Q: What does r2SCAN give for BaIO6Tl (P-31c, No. 163)?
A: The distance to the next valence band is 0.00 eV.

Task: estimate the r²SCAN+rVV10 result for GeHg3O4 (P1, No. 1).
Answer: distance to the next valence band 0.43 eV

Task: estimate the r²SCAN+rVV10 result for (HBr)(HI) (Cm).
Answer: distance to the next valence band 0.41 eV

Task: estimate the r2SCAN result for Ac3O4Br (Cmcm).
Answer: distance to the next valence band 0.00 eV

Q: What does r2SCAN give for PbPdF4 (I4/mcm)?
A: The distance to the next valence band is 0.00 eV.

Q: What does r²SCAN+rVV10 give for Al2Br6I2Pb (C2/m, No. 12)?
A: The distance to the next valence band is 0.00 eV.

Q: What does r²SCAN+rVV10 give for P2S6Zr (R3, No. 146)?
A: The distance to the next valence band is 0.30 eV.

Task: estimate the r2SCAN result for Ba3F10Th (Cmcm, No. 63).
Answer: distance to the next valence band 0.03 eV

Q: What does r2SCAN give for low-temperature argyrodite AsILi6S5?
A: The distance to the next valence band is 0.00 eV.

Task: estimate the r2SCAN result for La10S19 (P4_2/n, No. 86).
Answer: distance to the next valence band 0.00 eV

Q: What does r2SCAN give for Tm5As2O10Cl (C2/m)?
A: The distance to the next valence band is 0.60 eV.

Task: estimate the r²SCAN+rVV10 result for C18H14F2N2Si (P-1, No. 2).
Answer: distance to the next valence band 0.01 eV